| Compound | Case | Theory | Remark | Result |
|---|---|---|---|---|
| Si3N4 capped with SiO2 | Si atom (bonded to 4 N at 1.65 to 1.80 Å; 2.8 Å from the defect's centre; 3.4 Å into the amorphous Si3N4 from the interface) at interstitial O (charge -2; 3.2 Å into the amorphous Si3N4 from the interface) in a stack | PBEsol ΔSCF on HSE06 geometries | atoms' shifts narrowly missed their lab check; one small model of the interface; not converged with the cell's size; the frozen core made Si's shifts 12% too large in test molecules | core-level Si 2p binding-energy shift (relative to the mean line inside the amorphous Si3N4 without the defect) -1.31 eV; initial-state part of the Si 2p shift (relative to the mean line inside the amorphous Si3N4 without the defect) -1.31 eV; final-state (screening) part of the Si 2p shift (relative to the mean line inside the amorphous Si3N4 without the defect) 0.00 eV |
| Hf(NH2)I3* dissociation to Hf(NH)I3* + H* on the HfN(100) surface exposing both Hf and N | - | harmonic transition-state theory on r²SCAN+rVV10//rev-vdW-DF2 | the same calculation in rev-vdW-DF2 missed its lab check on barriers | log10 of the forward rate constant in s⁻¹ (200 °C) 0.1; log10 of the forward rate constant in s⁻¹ (300 °C) 2.4; log10 of the forward rate constant in s⁻¹ (400 °C) 4.0; log10 of the backward rate constant in s⁻¹ (300 °C, per site at unit coverages) -3.8 |